triclinic Ba4Au3 (space group P-1, no. 2); PET-MAD-S 1.6 (machine-learned potential); E_form: -0.67 eV/atom
tetragonal RuIr (space group I4_1/amd, no. 141), substitutional platinum on the iridium site, site fraction 1/16; DFT-r2SCAN; unit-cell parameter a: 3.822 Å; cell length c: 7.639 Å; mean dopant-site bond length (CN = 12): 2.718 Å; relative change in mean atomic volume: 0.188 %
tetragonal V4W3Cr (space group P4/mmm, no. 123); HISS; calculated E_g: 0.00 eV
SnGeSi4 (space group Pm), B substituting for Si (site 4 of 8), 1 in 16; DFT-r2SCAN; unit-cell parameter a: 6.798 Å; unit cell dimension b: 3.921 Å; cell length c: 9.851 Å; mean dopant-site bond length (CN = 4): 2.201 Å; relative change in mean atomic volume: -3.908 %
monoclinic ZrPtSe4 (space group C2/m, no. 12), substitutional iodine on the selenium site (next to 3 Pt), site fraction 1/24; r2SCAN+D3(BJ); unit-cell parameter a: 13.86 Å; unit cell dimension b: 3.756 Å; cell length c: 12.51 Å; mean dopant-site bond length (CN = 3): 2.816 Å; relative change in mean atomic volume: 0.366 %
trigonal LiZrSe2 (space group P-3m1, no. 164); mBEEF (remark: doubtful: it includes the strain energy of another functional's geometry); E_form: -1.44 eV/atom
orthorhombic LaY4Bi4Sb (space group Immm, no. 71); MACE-MPA-0 (machine-learned potential); bulk modulus K: 51 GPa
Hf3TiTe8 (space group R-3m), sheet, 1 layer; MS-B86bl; calculated E_g: 0.00 eV
cubic LiMoOsAl (space group F-43m, no. 216), (110) surface, 4.3 Å thick layer; DFT-r2SCAN; average nearest-neighbor distance: 2.564 Å; slab thickness between the outermost nuclei: 4.263 Å; shortest interatomic distance: 2.452 Å
MgCd2ZnS4 (space group R3m); HISS; calculated E_g: 3.04 eV
tetragonal ordered ZnS0.8Te0.2 (space group I-4, no. 82), (100) surface, 4.3 Å thick layer; DFT-HSE06; E_vac − E_CBM: 3.55 eV
tetragonal Fe4Pt3Pd (space group P4/mmm, no. 123), neutral missing palladium atom, cell size N_atoms = 32; PBEsol+DMFT; largest lasting magnetic moment of any d shell in the paramagnetic regime: 2.654 Bohr magnetons; max. instantaneous d moment: 2.863 Bohr magnetons
tetragonal MnNi2Zn (space group I4/mmm, no. 139), (100) surface, 3.7 Å thick layer; PET-OMat-S (machine-learned potential); surface formation energy: 1.82 J m⁻²
orthorhombic ordered YSn1.5Si0.5 (space group C222_1, no. 20); DFT-PBEsol; mean bond length at the Sn site for 3-fold coordination: 2.793 Å
Cu7GaSi2 (space group I4/mmm), Pb substituting for Ga, 1 in 5; DFT-HSE06; electronic density of states near the Fermi level (within about 0.4 eV): 0.246 states/eV per atom
cubic Ni8N (space group Fm-3m, no. 225); DFT-PBEsol; E_form: 0.02 eV/atom
monoclinic PdAu3Al (space group C2/m, no. 12), neutral missing palladium atom, cell size N_atoms = 30; DFT-r2SCAN; average outward displacement of the defect's nearest neighbors: -0.046 Å; maximum host-atom displacement Δr_max: 0.207 Å
trigonal AgSnSb (space group P3m1, no. 156); rVV10; bulk modulus K: 50 GPa
In3Te (space group R-3m), neutral C interstitial, 28-atom cell; r2SCAN+rVV10+SOC; electronic density of states near the Fermi level (within about 0.4 eV): 0.358 states/eV per atom
hexagonal Pt3In2 (space group P6_3/mmc, no. 194), substitutional tantalum on the indium site (site 2 of 3), site fraction 1/16; DFT-HSE06; electronic density of states near the Fermi level (within about 0.4 eV): 0.205 states/eV per atom
monoclinic Ca2Pt6Pd2P (space group Cm, no. 8), substitutional gallium on the platinum site (8-fold site), site fraction 1/18; DFT-r2SCAN; electronic density of states near the Fermi level (within about 0.4 eV): 0.422 states/eV per atom
HfVGe (space group P4/nmm); DFT (LDA); electronic density of states near the Fermi level (within about 0.2 eV): 0.426 states/eV per atom
monoclinic ordered Hf0.2Ti0.8C (space group C2/m, no. 12), (100) surface, 8.9 Å thick layer; DFT-HSE06; electronic density of states near the Fermi level (within about 0.2 eV): 0.375 states/eV per atom
Al2Ga3P5 (space group Imm2); DFT-HSE06; orientationally averaged effective hole mass (harmonic average): 0.274 m_0
monoclinic AgCd2GaS2Se2 (space group Cm, no. 8), substitutional tellurium on the selenium site (next to 3 Cd and 1 Ga), site fraction 1/8; DSH; calculated widest gap in the density of states around E_F: 1.180 eV; calculated occupied-unoccupied gap: 1.180 eV
tetragonal Ba2HfO4 (space group I4/mmm, no. 139), (001) surface, 20.0 Å thick layer; DFT-PBEsol; surface formation energy: 0.58 J m⁻²
tetragonal Na2CdGeSe4 (space group I-4, no. 82); DFT-r2SCAN; unit-cell parameter a: 6.725 Å; cell length c: 10.12 Å
rhombohedral Pb2TaRuO6 (space group R-3, no. 148), (11-20) surface, 11.3 Å thick layer; DFT-PBEsol; magnetization M: 0.10 Bohr magnetons per atom
tetragonal HfTi2C2N (space group I4mm, no. 107), neutral hydrogen interstitial, vs. pure elements, 30 atoms/cell; DFT-HSE06 (remark: doubtful: it includes the strain energy of another functional's geometry); formation energy: 1.18 eV
tetragonal PdCu3 (space group I4/mmm, no. 139), (100) surface, 9.2 Å thick layer; HISS+SOC (remark: doubtful: it includes the strain energy of another functional's geometry); surface formation energy: 1.42 J m⁻²
trigonal SrMgAg2Zn2 (space group P-3m1, no. 164); PET-MAD-S 1.6 (machine-learned potential); elastic stiffness coefficient c44: 18.98 GPa; Voigt-Reuss-Hill Poisson ratio ν_VRH: 0.296; polycrystalline longitudinal sound velocity: 3.705 km s⁻¹; shear sound speed (polycrystalline): 1.993 km s⁻¹; Debye temperature derived from elastic moduli: 237.6 K
rhombohedral Mo3S3Br (space group R-3, no. 148), neutral molybdenum-on-bromine antisite, cell size N_atoms = 28; DFT-r2SCAN; electronic density of states near the Fermi level (within about 0.4 eV): 0.462 states/eV per atom